{"compound": "Gd4TiO4Se4", "space_group": "C2/m", "method": "r²SCAN", "mean Bader charge (Gd) [e]": 2.04, "mean Bader charge (Ti) [e]": 1.98, "mean Bader charge (O) [e]": -1.34, "mean Bader charge (Se) [e]": -1.20}
{"compound": "Sr2CoNpO6", "space_group": "P21/c", "method": "r²SCAN+U", "mean Bader charge (Sr) [e]": 1.63, "mean Bader charge (Co) [e]": 1.44, "mean Bader charge (Np) [e]": 2.71, "mean Bader charge (O) [e]": -1.24}
{"compound": "C14H14N4", "space_group": "P-1", "method": "r²SCAN+rVV10", "mean Bader charge (C) [e]": 0.30, "mean Bader charge (H) [e]": 0.06, "mean Bader charge (N) [e]": -1.26}
{"compound": "MgTi3Zn6", "space_group": "P21/m, monoclinic", "method": "r²SCAN", "mean Bader charge (Mg) [e]": 1.55, "mean Bader charge (Ti) [e]": 1.04, "mean Bader charge (Zn) [e]": -0.78}
{"compound": "AcHSe", "space_group": "P63/mmc, hexagonal", "method": "r²SCAN", "mean Bader charge (Ac) [e]": 2.01, "mean Bader charge (H) [e]": -0.67, "mean Bader charge (Se) [e]": -1.34}
{"compound": "C2H6ClCuSe", "space_group": "P21/c, monoclinic", "method": "r²SCAN+rVV10", "mean Bader charge (Cu) [e]": 0.50, "mean Bader charge (C) [e]": -0.24, "mean Bader charge (H) [e]": 0.08, "mean Bader charge (Se) [e]": 0.21, "mean Bader charge (Cl) [e]": -0.68}
{"compound": "C28H37N3O9", "space_group": "P1", "method": "r²SCAN+rVV10", "mean Bader charge (C) [e]": 0.32, "mean Bader charge (H) [e]": 0.15, "mean Bader charge (O) [e]": -1.20, "mean Bader charge (N) [e]": -1.24}
{"compound": "Hf2Ti4In2C", "space_group": "Immm, orthorhombic", "method": "r²SCAN", "mean Bader charge (Hf) [e]": 0.73, "mean Bader charge (Ti) [e]": 0.95, "mean Bader charge (In) [e]": -1.46, "mean Bader charge (C) [e]": -2.34}
{"compound": "Na3ReO4(OH)2", "space_group": "P21/m, monoclinic", "method": "r²SCAN", "mean Bader charge (Na) [e]": 0.89, "mean Bader charge (Re) [e]": 3.06, "mean Bader charge (O) [e]": -1.15, "mean Bader charge (H) [e]": 0.57}
{"compound": "Pd3Ag4Au4", "space_group": "Immm, orthorhombic", "method": "r²SCAN", "mean Bader charge (Pd) [e]": -0.02, "mean Bader charge (Ag) [e]": 0.19, "mean Bader charge (Au) [e]": -0.18}
{"compound": "La4MgSi3O13", "space_group": "P63", "method": "r²SCAN", "mean Bader charge (La) [e]": 2.22, "mean Bader charge (Mg) [e]": 1.79, "mean Bader charge (Si) [e]": 3.30, "mean Bader charge (O) [e]": -1.58}
{"compound": "Fr2RaP2O6", "space_group": "R-3m, rhombohedral", "method": "r²SCAN", "mean Bader charge (Fr) [e]": 0.89, "mean Bader charge (Ra) [e]": 1.72, "mean Bader charge (P) [e]": 3.02, "mean Bader charge (O) [e]": -1.59}